compound  space group  system  method  remark  result
Ti3Ta3Al2C4  P3m1  -  DFT (PBEsol)  -  resistivity at 300 K 34 μΩ cm
CdZnSi2Sb2P2  C2  -  DFT (r2SCAN)  -  hole mass (harmonic mean over directions) 0.196 m_e; energy of mixing from CdZnSi2P4 and CdZnSi2Sb4 in the I-4 structure 68.19 meV/atom
CsHS (cesium hydrogen sulfide)  I4/m, tetragonal  -  DFT (PBEsol)  without LO-TO splitting  highest zone-center phonon 2322 cm-1
NbW6  R-3m, rhombohedral  -  DFT (PBEsol)  -  resistivity at 300 K 4 μΩ cm
Ce2PdZnO6  R-3, rhombohedral  -  DFT (r2SCAN)  doubtful: the gap is so narrow that the bands may be inverted  hole mass (harmonic mean over directions) 1.441 m_e
LaScNi2Al2  P-3m1, trigonal  -  SCAN  -  density of states within about 0.2 eV of the Fermi level 0.839 states/eV per atom
MgZn3Se2STe  Cm  -  PET-MAD-S 1.6 (machine-learned potential)  -  bulk modulus 55 GPa
MgZrIrAl  F-43m, cubic  in the MgZrIrIn lattice  DFT (PBEsol)  -  lowest optical phonon at the zone centre (negative if imaginary) 118.5 cm⁻¹
TaWSe3S  Pm, monoclinic  +0.75% biaxial strain parallel to (001)  rVV10  -  density of states within about 0.2 eV of the Fermi level 0.527 states/eV per atom; energy relative to the unstrained cell 1.510 meV/atom; mean in-plane stress, positive in tension 1.519 GPa
CuAl7  C2/m, monoclinic  -  HISS+SOC  -  theoretical band gap 0.0 eV
EuP2O4I  P4/mmm, tetragonal  -  DFT (r2SCAN)  -  magnetic moment 0.8 μB/atom
MgIn2HfO6  R3, rhombohedral  -  SevenNet-l3i5 (machine-learned potential)  -  lowest optical phonon at the zone centre (negative if imaginary) 116.0 cm⁻¹